Computed values

Al8SbAs7 [F-43m], interstitial Co, an ordered alloy; r²SCAN; distance from the Co atom to its nearest neighbour, Al (charge +1) 2.51 Å
ordered Ga$_{0.5}$Al$_{0.5}$Sb [P-4m2, No. 115], $\mathrm{Co_{i}}$, alloy with an ordered atomic arrangement; r²SCAN+rVV10; distance from the Co atom to its nearest neighbour, Al (charge +1) 2.59 Å